Calculated properties

PtNiCuAl2 [P3m1], (11-20) surface, 4.1 Å film by DFT-PBEsol → surface energy per unit area 1.63 J/m^2
(110) Au1 Co1 Fe2 surface [Pmmm], film thickness 6.5 Å by PET-OMat-S (machine-learned potential) → surface energy per unit area 1.53 J/m^2
ordered Si0.125Ge0.875 [P-43m] by GFN1-xTB (tight binding) → maximum zone-centre vibrational frequency of the computational cell 305.8 cm⁻¹, enthalpy of mixing ΔH_mix with respect to pure Fd-3m germanium and Fd-3m silicon -19.14 meV/atom
ordered Sn0.25Si0.25Ge0.5 [P-4m2] by WC → electronic density of states near the Fermi level (within about 0.4 eV) 0.069 states/eV per atom
NbPS [Immm], (001) surface, 11.9 Å film by DFT-PBEsol → electronic density of states near the Fermi level (within about 0.2 eV) 0.318 states/eV per atom
cadmium metavanadate [C2/m] by PBE+D2 (remark: doubtful: it includes the strain energy of another functional's geometry) → ΔEf -2.11 eV per atom
P1 Te2 Ti2 [R-3m], 2D sheet, 1 ML by optB88-vdW → cleaving energy 0.39 J/m^2
(10-10) C1 Hf3 N2 surface [P-3m1], film thickness 11.2 Å by PET-OMAD-S (machine-learned potential) → surface energy per unit area 3.02 J/m^2
ordered Ge0.25Si0.75O2 [Immm] by DFT (LDA) → volume per atom 8.1 Å3/atom
(110) Fe1 Sb1 V1 surface [F-43m], film thickness 4.1 Å by DFT-PBE (remark: doubtful) → mean NN distance 2.235 Å, height difference between the highest and lowest nuclei in the film 2.703 Å, minimum nearest-neighbour distance 2.058 Å
(100) Al2 Co1 Ni1 surface [P21], film thickness 9.1 Å by DFT-r2SCAN → workfunction 4.61 eV
Bi1 Sb3 Se6, 2D sheet by PBEsol+D3(BJ) → CBM depth below vacuum 5.14 eV
boron nitride [P-6m2], 2D sheet, number of layers: 3 by HSE06@PBE → CBM depth below vacuum 0.86 eV [expt.: BN (cubic, F-43m): electron affinity -0.3 eV]
tiemannite (mercury selenide), (110) face, film thickness 17.4 Å by DFT-PBEsol (remark: doubtful: the gap is so narrow that the bands may be crossed or inverted) → calculated Eg (direct) 0.055 eV [expt.: bulk HgSe (F-43m): band gap 0.0 eV (zero-gap material)]
rutile-type ZrO2 [P42/mnm], (100) surface, 12.3 Å film by DFT-r2SCAN → calculated bandgap 4.17 eV [expt.: bulk ZrO2 (phase not stated): band gap 5.6 eV]
2H-WTe2 [P63/mmc] by rev-vdW-DF2 → ΔEf -0.02 eV per atom [expt.: WTe2 (Pmn21): formation enthalpy -38 kJ/mol (single crystal, 298.15 K, fluorine combustion calorimetry)]